{"formula": "tetragonal Sc4FeRh3", "sg": "I4/mmm, tetragonal", "xc": "DFT (r2SCAN)", "3d-projected electron count per Sc site in the occupied bands": 1.8, "band center ε_3d − EF of occupied Sc states [eV]": -2.33, "3d-projected electron count per Fe site in the occupied bands": 6.8, "band center ε_3d − EF of occupied Fe states [eV]": -2.01, "4d-projected electron count per Rh site in the occupied bands": 8.4, "band center ε_4d − EF of occupied Rh states [eV]": -2.84}
{"formula": "enargite-type Cu3PS4", "case": "r2SCAN-optimized structure", "xc": "G₀W₀@PBE", "calculated Eg (direct) [eV]": 2.18}
{"formula": "Zr2IrZn16", "sg": "R3m", "case": "193Ir Mössbauer spectrum", "xc": "DFT (r2SCAN)", "quadrupole splitting (QS) at the Ir site [mm/s]": -0.77, "electric field gradient (EFG) Vzz at iridium nuclei [×10²¹ V/m²]": -4.97, "EFG asymmetry (Ir)": 0.00}
{"formula": "orthorhombic ZrIrGa", "sg": "Pnma, orthorhombic", "xc": "DFT (r2SCAN)", "electric field gradient (EFG) Vzz at iridium nuclei [×10²¹ V/m²]": 24.2, "EFG asymmetry (Ir)": 0.67}